| Formula | Space group | System | Theory | Remark | Result |
|---|---|---|---|---|---|
| alpha-Al2O3 | - | silicon-nitrogen pair (Si(Al)–N(O)), charge -1, spin 1/2, about C1 symmetry, nucleus: N with 1 Si at 1.68 Å and 3 Al at 1.85 to 1.96 Å, part of the defect, 1.68 Å from the atom with the most spin | hybrid DFT (HSE06) | this charge is never the stable one | a_iso(¹⁴N) 20.4 MHz; dipolar hyperfine coupling T of ¹⁴N (A∥ = A_iso + 2T) 2.42 MHz; C_Q(¹⁴N) 1.01 MHz; η 0.88; spin-up minus spin-down electron count in the atom's Voronoi cell 0.042 electrons; integrated s spin density inside the atomic PAW sphere 0.007 electrons |
| amorphous porous organosilicate (SiCOH) with a 2:3 molar ratio of methyl groups to silicon (Si27C18O45H54 structural model) | - | reaction Si-O + H2S → Si-SH + H-O of one molecule with one Si-O bond, mean value for 3 representative bonds | r²SCAN on r²SCAN+rVV10 geometries | the same calculation in r2SCAN+rVV10 missed its lab check on reaction energies; the glass is a bond-switching model | reaction energy relative to the gas-phase molecule and the pristine glass (negative = exothermic) 1.07 eV |
| (101) face of alpha-cristobalite SiO2 carrying 4.9 hydroxyls per square nanometre as single silanols | - | Mo atom (in Cl3HMoO2; bonded to 2 O and 3 Cl, and to O of the surface) of the adsorbed product of the step O-MoCl4* + H2O2 → O-MoCl3(OOH)* + HCl (earlier: MoCl5 binds at O-H and loses Cl as HCl), coverage = 0.61/nm2 | r²SCAN ΔSCF on r²SCAN+rVV10 geometries | its lab check passed, but had no case like this; its calibration, in a metal, may not carry over; the product may have lower forms; about the mean of a spin-split line; functionals disagree widely; less sure for a transition metal in a compound | binding energy E_b of the molybdenum 3d5/2 level with respect to the vacuum level of the surface without adsorbates (calibrated to one measured line) 238.28 eV |
| zinc-blende GaP | F-43m | Pt on Ga's site, charge +1, spin 1, about Cs symmetry, nucleus: Ga with 4 P at 2.35 to 2.38 Å, 3.86 Å from the atom with the most spin, mean of 2 alike | hybrid DFT (HSE06) | the ground state is unsure | spin-up minus spin-down electron count in the atom's Voronoi cell 0.025 electrons; integrated s spin density inside the atomic PAW sphere 0.004 electrons; net p-electron spin within the atom's projector augmented-wave sphere 0.013 electrons; atomic d spin population ρ_d (PAW sphere) 0.008 electrons |
| clean Cu(111) | - | reaction TaCl5 → TaCl4* + Cl* (dissociative adsorption), slab model with a 0.88 nm² lateral cell | RPBE//r²SCAN+rVV10 | not checked against measurements | E_ads of the unreacted molecule (negative = bound) 0.91 eV; E_rxn (product vs. separated reactants) 0.81 eV; reaction energy at the most stable site found, from separated reactants to product 0.64 eV |
| formation of MoO(OH)Br2F from MoO2Br2 and HF via gas-phase addition | - | - | ωB97X-D3(BJ) | - | Hirshfeld charge on Mo in the product 0.89 e |
| amorphous In-Zn oxide (In:Zn = 5:1) | - | In atom (bonded to 4 O and 1 H; to 5 O without the defect; 2.10 Å from the defect) at an O vacancy holding one H (charge +1; as H on metal; the missing O was bonded to 4 In; nearest metals In at 2.1 Å, In at 2.2 Å, In at 2.2 Å, In at 2.4 Å and In at 3.8 Å) | DFT (r2SCAN) | such values missed their lab check, which had only other elements; a learned potential made the glass; includes a lasting rearrangement of the glass | nuclear quadrupole interaction constant C_Q(¹¹⁵In) 204 MHz; quadrupole asymmetry parameter η 0.84 |
| GeSe in non-crystalline form | - | reaction Ge-Se + CH3OH → Ge-OCH3 + H-Se of one molecule with one Ge-Se bond, for cleavage of one 2.36 Å bond selected for a low transition-state energy, where the attacked Ge has 4 Se neighbors and the departing Se has 2 Ge neighbors, with an Ge–Se–Ge angle of 97° | rev-vdW-DF2 on r²SCAN+rVV10 geometries | not checked against measurements; a learned potential made the glass | relative energy ΔE of the reactant complex (free gas + empty glass = 0) -0.71 eV |
| bare GaN(10-10) | - | band of the rock of CH3 bonded to N (the highest in wavenumber of 3 such; one mode per cell) at the reacting site after the step SiMe3(NMe2) → SiMe3* + NMe2*, 1.0 nm² cell | rev-vdW-DF2 | the product may have lower forms | ν̃_harm 1221 1/cm |
| N vacancy close to the GaN(1-100)/SiO2 interface | - | interface 1, 6.2 Å into GaN, 4×Ga coordination | DFT (r2SCAN) | one site in one model; one charge is only metastable; the same calculation in HSE06 missed its lab check | E_t − E_v (+3/+2), GaN -0.10 eV; E_t − E_v (+3/+1), GaN -0.10 eV; E_t − E_v (+2/+1), GaN -0.11 eV; E_t − E_v (0/-1), GaN 2.50 eV |
| Si | Fd-3m | substitutional Bi on the Si site at a perfect 60° dislocation, Burgers vector 1/2⟨110⟩, line along ⟨110⟩, glide plane (111), core structure: glide set, with a 5/7 ring and its core atoms paired along the line, one defect per 15.4 Å of line | DFT (r2SCAN) | this method missed its lab check; the clean dislocation would itself be charged | binding energy to the dislocation in charge state +1 (positive = attractive) 0.80 eV |
| isolated Cu adatom on Al(111) whose top layer contains Zn at a fraction of 1/4 | - | - | transition-state theory on r²SCAN+rVV10 | not checked against measurements; the added element's arrangement is assumed; the prefactor is assumed, and may be tenfold off; only a scale, as the barrier is under 3 kT | per-path rate constant for adatom exchange with a surface atom at 250 °C 3.3e+11 s⁻¹; per-path rate constant for adatom exchange with a surface atom at 400 °C 5.3e+11 s⁻¹ |
| HfC | Fm-3m | rhodium diffusion by exchange with a vacancy, occupying the C lattice site, associated with a missing C atom | RPBE on r²SCAN geometries | not checked against measurements | E_b(solute–vacancy), with E_b > 0 for attraction 0.29 eV |
| H/Ge(111) at a coverage of one H on every top-layer Ge atom | - | etch step (*Ge)GeF3 → *GeF + GeF2(g) (GeF2 leaving), simulation box with 1.25 nm² in-plane area | transition-state theory on HSE06-D3(BJ)//r²SCAN+rVV10 with a ωB97M-V cluster correction | r2SCAN+rVV10 missed its lab check on barriers | log10 of the first-order rate constant (s⁻¹) for crossing the reaction barrier at 25 °C -6.3; log10 of the first-order rate constant (s⁻¹) for crossing the reaction barrier at 250 °C 2.0; log10 of the first-order rate constant (s⁻¹) for crossing the reaction barrier at 600 °C 6.4 |
| 4H-SiC | P63mc | chlorine-carbon pair (Cl(C)–C(Si)), 4H polytype, charge +2, spin 1/2, on the hexagonal site of Si and the quasi-cubic site of C, about Cs symmetry, nucleus: Si with 4 C at 1.88 to 1.94 Å, 3.06 Å from the atom with the most spin, mean of 2 alike | DD-PBE0 on HSE06 geometries | the isotropic part lacks core polarization | ²⁹Si isotropic hyperfine coupling constant -31.2 MHz; anisotropic part b of the silicon-29 hyperfine interaction (where A∥ = a + 2b) -1.82 MHz |
| amorphous Ga-Zn oxide (Ga:Zn = 1:2) | - | O atom (bonded to 1 Ga and 3 Zn; 3.82 Å from the defect) at an O vacancy holding one H (charge -1; as H on metal; the missing O was bonded to 2 Ga and 1 Zn; nearest metals Zn at 1.8 Å, Ga at 1.9 Å, Ga at 2.1 Å, Zn at 2.7 Å and Ga at 3.4 Å) | LAK on r²SCAN geometries | such values missed their lab check; a learned potential made the glass; metals trap two of the electrons, and in HSE06 such forms are almost never as stable as charge +1 | C_Q (e²qQ/h) of ¹⁷O 2.27 MHz |